DFT results

| compound | space group | functional | remark | formation enthalpy [eV atom⁻¹] |
|---|---|---|---|---|
| tetragonal CuCdHgAlS₄ | I-4, no. 82 | r2SCAN | - | -0.7 |
| PtNi2Cu3 | R-3m | r2SCAN | - | 0.0 |
| Cu4PbGeS4Se2 | Cm | PBEsol | - | -0.3 |
| tetragonal RuPdGa₂ | P4/mmm, no. 123 | HSE06 | doubtful: it includes the strain energy of another functional's geometry | -0.7 |
| Ti5Co | P63/mmc | PBEsol | - | -0.1 |
| monoclinic Mn₃FeB₃C | Pm, no. 6 | MACE-MPA-0 (machine-learned potential) | - | -0.3 |
| rhombohedral Rb₂CdSnCl₆ | R-3, no. 148 | PBEsol | - | -1.5 |
| orthorhombic La₃In₂ | Immm, no. 71 | r2SCAN | doubtful: it includes the strain energy of another functional's geometry | -0.5 |
| monoclinic La₄Ir₂Rh | C2/m, no. 12 | r2SCAN | - | -0.8 |
| Ti2Co5Cu | I4/mmm | r2SCAN | doubtful | -0.2 |
| monoclinic Sc₆S₂Se | C2/m, no. 12 | PET-MAD-S 1.6 (machine-learned potential) | - | -1.2 |
| Ti2ZnSn | I4/mmm | r2SCAN | - | -0.3 |
| rhombohedral Sr₂RhZn | R3m, no. 160 | r2SCAN+D3(BJ) | - | -0.3 |
| monoclinic H₂Al₂TeSeO₁₀ | C2, no. 5 | SevenNet-0+D3(BJ) (machine-learned potential) | - | -1.5 |
| rhombohedral In₃Ga₂AlN₆ | R3, no. 146 | PBEsol | - | -0.4 |
| orthorhombic MgSb₂ | Cmce, no. 64 | PET-OMAD-S (machine-learned potential) | - | -0.1 |
| rhombohedral magnesium orthogermanate | R-3, no. 148 | PBEsol+D3(BJ) | doubtful: it includes the strain energy of another functional's geometry | -2.3 |
| Fr2NaInF6 | Fm-3m | PBEsol | - | -2.7 |
| monoclinic In₂Se₃S₂ | Cm, no. 8 | LDA | doubtful: it includes the strain energy of another functional's geometry | -0.3 |
| cubic HfFeRhAl | F-43m, no. 216 | PBEsol | - | -0.7 |
| ZrCu2In | Fm-3m | MACE-MPA-0 (machine-learned potential) | - | -0.2 |
| SrCaZr2N4 | Imma | HSE06 | - | -1.2 |
| orthorhombic Mo₃GaB₃ | Imm2, no. 44 | r2SCAN | - | -0.3 |
| tetragonal HgZnTe₂ | I-42d, no. 122 | HSE06 | - | -0.4 |
| orthorhombic WHg₂TlF₆ | Immm, no. 71 | r2SCAN | - | -2.0 |
| orthorhombic K₇NaO₄ | Imm2, no. 44 | optB88-vdW | - | -1.3 |
| monoclinic niobium diphosphide | C2/m, no. 12 | optB86b-vdW | doubtful: it includes the strain energy of another functional's geometry | -0.8 |
| CaMnRuSi2 | I-4m2 | r2SCAN | - | -0.6 |
| SrMg5TeSe5 | P1 | PBEsol | - | -1.3 |
| rhombohedral Ga₇N₃As₄ | R3, no. 146 | r2SCAN | - | -0.3 |
| rhombohedral BaSrPdAl | R3m, no. 160 | LDA | doubtful: it includes the strain energy of another functional's geometry | -0.4 |
| tetragonal MgPt₅Al₂ | I4/mmm, no. 139 | r2SCAN+D3(BJ)-ATM | doubtful: it includes the strain energy of another functional's geometry | -0.9 |